Simulation summary

[PET-OMat-S (machine-learned potential)] YNiIn (P63/mmc): lowest optical phonon at the zone centre (negative if imaginary) = 60.79 cm⁻¹
[GGA-PBEsol] Ti2Mo8AlNi (#2): lowest optical phonon at the zone centre (negative if imaginary) = 98.97 cm⁻¹